| Compound | Symmetry | Case | Functional | Remark | Result |
|---|---|---|---|---|---|
| Ga3 Lu1 | Pm3̄m | - | r2SCAN meta-GGA | not checked against measurements | ballistic conductance per area (across the (001) plane) 0.823 ×10¹⁵ S/m²; ballistic conductance per area (across the (110) plane) 0.823 ×10¹⁵ S/m²; ballistic conductance per area (across the (111) plane) 0.808 ×10¹⁵ S/m²; ballistic conductance per area (mean over all planes) 0.823 ×10¹⁵ S/m² |
| HNMe2 adsorbed on Si(100)-(2×1), with one OH and one H on each dimer, and every OH on the same side of the row | - | coverage 0.85 per nm², intact | r2SCAN+rVV10 | - | deformation energy of the surface 0.22 eV; deformation energy of the adsorbate 0.01 eV; interaction energy of the deformed adsorbate and surface -1.07 eV; nonlocal dispersion term of the adsorption energy -0.19 eV |
| single N-for-O substitution in amorphous-phase InGaZnO₄ | - | O position, pre-defect bond distances (Å): 1.86 (Ga), 2.17 (In), 2.18 (Zn), 2.19 (Zn) | r2SCAN meta-GGA | a learned potential made the glass; not checked against measurements, and a related check on crystals missed; a single hole may be bound too weakly; one site in one model | effective correlation energy U -0.06 eV |
| pair of neutral Si and Pb atoms in vacuum | - | zero of energy at infinitely separated atoms, lowest electronic state obtained | scalar-relativistic MP2 | not checked against measurements | interaction energy (0.5 Å apart) 1691.9 eV; interaction energy (0.7 Å apart) 581.1 eV; interaction energy (0.8 Å apart) 357.6 eV; interaction energy (0.9 Å apart) 220.8 eV |
| SiO₂ (amorphous) | - | one NH3 molecule, guest stationary in the most stable position of one cell, its centre 2.22 Å from the nearest atom of the empty glass, nearest guest–host pair N–Si at 2.02 Å | r2SCAN+rVV10 | a learned potential made the glass | harmonic wavenumber of the guest with the glass held still (7th highest mode) 790 cm-1; harmonic wavenumber of the guest with the glass held still (8th highest mode) 740 cm-1; harmonic wavenumber of the guest with the glass held still (9th highest mode) 380 cm-1; harmonic wavenumber of the guest with the glass held still (10th highest mode) 280 cm-1; harmonic wavenumber of the guest with the glass held still (11th highest mode) 220 cm-1; harmonic wavenumber of the guest with the glass held still (12th highest mode) 170 cm-1 |
| a-SiC:H (42 at.% H, Si₄₀C₄₄H₆₀) | - | reaction Si-C + H2O → Si-OH + H-C of one molecule with one Si-C bond, one representative site: d(Si–C) = 1.88 Å, attacked Si neighbors 4 C, leaving C neighbors 2 H + 2 Si, ∠Si–C–X = 107°, 108°, 111° from this bond | PBE0-D3(BJ) on r2SCAN+rVV10 geometries | barely checked against measurements; the glass is a bond-switching model; probably about 0.2 eV too low, to judge by coupled cluster on molecules | transition-state energy (relative to the free gas and the empty glass) 2.62 eV; activation barrier (from the molecule's lowest state beside the bond) 3.00 eV |
| pristine Ru(0001) | - | F atom (bonded to 3 Ru of the surface; one of 2 alike) of reacted F2 (split into 2 × F (on Ru)), adsorbed at an areal density of 0.99/nm² | r2SCAN on r2SCAN+rVV10 geometries | other products may be lower | Bader charge of F (ground state) -0.66 e; Bader charge of F (with the core hole, counting its charge) -0.05 e; adsorbate's gain of Bader electrons with the core hole (which overstates the charge transfer) 0.40 |
| perovskite SrTiO3 | - | (110) film at -2% biaxial strain, space group Imm2 | r2SCAN+rVV10 | not checked against measurements | share of O in the valence band edge 0.97; share of Ti in the conduction band edge 0.93 |
| the gas-phase dissociation FeCp(NH2)⁺ → FeCp + NH2⁺ | - | - | ωB97M-V//ωB97X-D3(BJ) | not checked against measurements; a structure keeps a stray imaginary mode; a ground state's spin is unsure | dissociation energy at 0 K 7.38 eV |
| Sn_4 cluster on uncovered β-Mo₂N(001) | - | without surface reaction | RPBE | the same calculation in r2SCAN+rVV10 missed its lab check | energy of the heaped or upright form less the flat-lying form 0.68 eV |
| gaseous SFBr | - | name: bromofluorosulfur | ωB97X-D3(BJ) | - | zero-point energy 0.094 eV |
| the first transition state in the aqueous cleavage of the Si-O bond of Si(OH)3-OH by water (helped by H3PO4) | - | 3 further explicit waters, etchant at 1 mol/L, associative path; at this point: Si-O forms and 2 H transfers | B3LYP-D4/C-PCM | - | Si-O distance (bond to the leaving group) 1.779 Å; magnitude of the imaginary frequency 536 cm-1; Si-O distance (forming bond) 1.960 Å; angle between the forming bond and the bond to the leaving group 175 degrees |